First-principles data

## otherwise H-covered Ge(001) with a (2×1) reconstruction, reaction F* + H* → HF(g) (recombinative desorption) at facing atoms of two dimer rows (Ge-F and Ge-H), 2.56 nm² cell
r²SCAN+rVV10 results
remark: a state with two lone dangling bonds may have a lower, spin-polarized form
zero-point vibrational contribution to the energy of reaction to the separated products: -0.01 eV

## Ta substituting for Al at the (112)[1-10] symmetric tilt grain boundary in θ-CuAl2, one solute atom per 0.83 nm²
RPBE results
remark: not checked against measurements
solute binding energy at the most stable site relative to a substitutional site in bulk CuAl2, negative if bound: -0.46 eV

## Si-terminated bare CoSi2(111) surface (outermost trilayer Si-Co-Si), C atom (bonded to 3 H and O; one of 4 alike) of intact adsorbed Ti(OMe)4, coverage 0.91 per nm²
RPBE ΔSCF on r²SCAN+rVV10 geometries results
remark: not checked against measurements
core-level C 1s binding-energy shift (relative to C bonded to 3 H and O in gaseous Ti(OMe)4, after adding the adsorbate-free surface's work function): -0.27 eV

## cubic copper in Fm-3m, no. 225, decohesion at a (100) layer of beryllium atoms substituting for copper, 3.92 Be per nm² or 1 per 4 primitive cells of the plane, neutral cell, cut between atomic planes 1.79 Å apart
r²SCAN results
remark: not checked against measurements
rigid ΔW_sep per Be atom (doped minus pure crystal): 0.17 eV
maximum traction under rigid separation: 23.9 GPa
relative change in maximum cleavage stress compared with the pristine crystal: 1.5 %

## aniline adsorbed on bare zinc-blende ZnS(110), coverage 0.82 per nm², intact
rev-vdW-DF2//r²SCAN+rVV10 results
remark: the same calculation in r2SCAN+rVV10 missed its lab check
electronic adsorption energy ΔE_ads, exothermic negative: -1.15 eV

## reaction Hf(CH3O)(MeCp)2(NH2)* → Hf(CH3OH)(MeCp)2(NH)* on Hf/N-terminated HfN(100)
harmonic transition-state theory on rev-vdW-DF2 results
remark: this method missed its lab check on barriers; a pose with a barely broken bond is lower; the barrier may be far too high, as the path may not begin at the reactant's lowest pose
log10 of the reverse rate coefficient in s⁻¹ at 300 °C: 6.0

## HZO in Pc, no. 7, complex of Hf-site Sc and a vacancy on the O sublattice, polar orthorhombic phase, Hf and Zr in alternate (001) planes, charge 0, spin 1/2, on the O site with 2 Hf and 1 Zr at a mean 2.11 Å, about C1 symmetry, nucleus: Zr with 6 O at 2.02 to 2.22 Å, with the most spin
HSE06 results
atomic f spin population ρf (PAW sphere): 0.001 electrons

## substitutional gallium (Ga_Al) near the interface in an amorphous Al2O3-on-InGa3Zn2O8 stack, both layers amorphous, 2.0 Å into the amorphous Al2O3 from interface 2, at a site bonded to 4 O
HISS results
remark: one site in one model; shallow levels aren't counted
stable charge state at the a-InGa3Zn2O8 VBM: 1 e
equilibrium defect charge in the n-type limit, EF = EC of amorphous InGa3Zn2O8: 0.00 e

## nitrided SiO2 on Si(001), O atom (bonded to 2 Si at 1.62 Å with an angle of 131°; 3.5 Å from the defect's centre; 2.0 Å into the amorphous SiO2 from the interface) at a Si dangling bond (backed by three Si) with added Cl (charge 0; 0.4 Å into the Si from the interface) in a stack
r²SCAN ΔSCF on HSE06 geometries results
remark: atoms' shifts narrowly missed their lab check; one small model of the interface
O 1s BE shift (reference: mean peak position inside the amorphous SiO2, defect absent): -0.34 eV

## metal–ferroelectric–metal stack (P4mm PbZr0.5Ti0.5O3 (001) film, VN (001) electrodes, short-circuited), 17 cation planes thick, ending in (Zr,Ti)O2, ordered alloy, rock-salt VN strained to fit the film, abrupt single-domain model, planes counted from the interface that the polarization points away from
r²SCAN+rVV10 results
remark: not checked against measurements
local density of states at the Fermi energy in cation plane 13: 0.19 per eV per cation
local density of states at the Fermi energy in cation plane 14: 0.016 per eV per cation
local density of states at the Fermi energy in cation plane 15: 0.46 per eV per cation
local density of states at the Fermi energy in cation plane 16: 0.017 per eV per cation
local density of states at the Fermi energy in cation plane 17: 0.19 per eV per cation

## amorphous In-Ga-Zn oxide (In:Ga:Zn = 2:1:3), Zn atom (bonded to 5 O; to 4 O without the defect; 2.49 Å from the defect) at interstitial H (charge -1; as a hydroxyl; nearest metals Zn at 2.5 Å, Zn at 2.5 Å, In at 2.7 Å, Ga at 2.7 Å and Zn at 3.2 Å)
HSE06 on r²SCAN geometries results
remark: such values missed their lab check; a learned potential made the glass; it may ionize in a larger cell; metals trap two of the electrons, and in HSE06 such forms are almost never as stable as charge +1; the sign means little, as η is near 1
C_Q(⁶⁷Zn): 15.2 MHz

## a single Mg adatom at an A step (with a square microfacet) of Ir(111)
GGA-PBEsol results
remark: the same calculation in r2SCAN+rVV10 missed its lab check on barriers
activation energy for adatom hopping on the upper terrace: 0.111 eV
hop barrier for an adatom attached at the step's foot, moving along the step: 0.420 eV
activation energy for hopping down over the step edge, starting at the upper edge: 0.186 eV
saddle-point energy for hopping down the step relative to the terrace-diffusion saddle point: 0.182 eV

## the reaction MoH2Cp2* → MoH2(cyclo[CCHCHCHCH])(Cp)* + H* on Si-terminated tetragonal MoSi2(112) precovered with 6.1 Cl per nm², 1.65 nm² cell
harmonic transition-state theory on r²SCAN+rVV10//rev-vdW-DF2 results
remark: the same calculation in rev-vdW-DF2 missed its lab check on clean surfaces' barriers; the surface itself rearranges; includes a transfer of charge that depends on the cell, and is probably overstated; the layer rearranges into a higher form than its reference, and a lower one may exist; the search may have missed a lower arrangement of the layer; may include a further rebuilding of the surface; may be too fast, as any rise to the separated fragments isn't counted
log10(kf/s⁻¹) at 200 °C: -6.1
log10(kf/s⁻¹) at 300 °C: -2.9
log10(kf/s⁻¹) at 400 °C: -0.7

## Si2H6 on F-precovered Rh(111) (9.9 F/nm²), 1.01 nm² cell
RPBE//rev-vdW-DF2 results
remark: the same calculation in rev-vdW-DF2 missed its lab check on clean surfaces; it may split as it lands
adsorbate binding energy (negative = attractive): -0.48 eV

## ceria (cerium dioxide), Ce-site Mn
r²SCAN with HSE06 band edges results
remark: less sure for a partly filled d or f shell; r2SCAN misplaces the host's 4f levels; a charge may not be stable; the host's gap may be too narrow; this method missed its lab check
(+3/+2) defect level above the top of the valence band: 0.76 eV
(+3/+2) defect level below the bottom of the conduction band: 2.87 eV
(+2/+1) defect level above the top of the valence band: 0.97 eV
(+2/+1) defect level below the bottom of the conduction band: 2.66 eV

## cubic tantalum metal in Im-3m, no. 229, Li_{i} diffusion
r²SCAN results
remark: not checked against measurements; too small to resolve in some methods; activation energies built on it missed their lab check
barrier to long-range 3D migration: 0.00 eV

## bare (0001) surface of α-Al2O3, N atom (in C6H16NSi; bonded to 2 C and Si, and to Al of the surface) of the adsorbed product of the step SiH3* → SiH2* + H* (earlier: SiH3(NiPr2) dissociates at its bond to NiPr2), coverage 0.73 per nm²
HSE06 ΔSCF on r²SCAN+rVV10 geometries results
remark: its lab check passed, but had no case like this; the product may have lower forms
N 1s BE (vs. E_vac of the adsorbate-free surface, one-point calibration to experiment): 403.09 eV

## BeSe in F-43m, (100) surface, 18.1 Å slab, relaxed in the 1×1 cell, cut between atomic planes 1.29 Å apart, with Se outermost on one side and Be on the other, on the side cut with Be outermost, for the Se atom 1.16 Å below the outermost atom
r²SCAN results
remark: may depend on the slab's thickness
outward displacement from the ideal bulk position: 0.01 Å
displacement parallel to the surface from the ideal bulk site: 0.00 Å
net Bader charge: -1.78 e
shortest Se-Be interatomic distance: 2.165 Å
on-site magnetic moment m: 0.04 μB

## alpha-aluminium fluoride in R-3c, no. 167, Pt in an interstitial position
r²SCAN results
remark: the guest may have taken a host atom's site; this charge state isn't settled
nearest-neighbour Pt–F distance, charge state +4: 1.92 Å
nearest-neighbour Pt–F distance, charge state +3: 1.95 Å

## HfO2/SiO2 gate stack on Si(001), Si atom (bonded to 1 H at 1.49 Å, 2 O at 1.63 Å and 1 Si at 2.44 Å; bonded to the added H; 0.5 Å into the amorphous SiO2 from the Si/SiO2 interface at the channel's upper face) at interstitial H (charge 0; spin moment 1 μB; 1.4 Å into the amorphous SiO2 from the Si/SiO2 interface at the channel's upper face) in a stack
r²SCAN ΔSCF on HSE06 geometries results
remark: atoms' shifts narrowly missed their lab check; one small model of the interface; the mean of any spin-split line; the frozen core made Si's shifts 12% too large in test molecules
Si 2p core-level shift relative to the same atom in the defect-free structure: 0.15 eV

## hexagonal vanadium disilicide in P6222, no. 180, O in an interstitial position, another low site, O next to 2 Si and 2 V, 1.66 Å from the nearest ideal Si site
r²SCAN results
remark: not checked against measurements
ZPE-uncorrected site energy measured from the r2SCAN-preferred oxygen site (coordination of 2 Si and 2 V): 0.13 eV

## aqueous cleavage of the Sn-O bond of Sn(CH3)(OH)2-OSn(OH)2CH3 (a cluster model of a tin-oxo resist) by H2O2 (keeping its O-O bond), 3 further explicit waters, etchant at 1 mol/L, a path on which the metal first binds the new group
LC-ωPBE-D3(BJ)/SMD//B3LYP-D4 results
remark: this method missed its lab check; the metal has fewer neighbors than in many solids, so may react far more easily than its film; the metal may hold too few waters; ωB97M-V's barriers on metals are below measured ones; forms with a further bridge, which can be much lower, were left out
maximum Gibbs energy rise from the reactants or any minimum to a later transition state at 25 °C: 15.7 kJ mol⁻¹
common logarithm of the transition-state theory (TST) rate per bond per second in 1 molar etchant at 25 °C: 10.0

## SnCl2 + SiHCl → Sn(SiHCl2)Cl (insertion, gas phase)
PBE0-D3(BJ)//ωB97X-D3(BJ) results
298 K reaction enthalpy: -168.6 kJ mol⁻¹

## substitutional O on one Si site 0.5 Å below the Si-terminated (112) surface of tetragonal WSi2, O relaxes off the site
rev-vdW-DF2 results
nearest O–W separation: 2.11 Å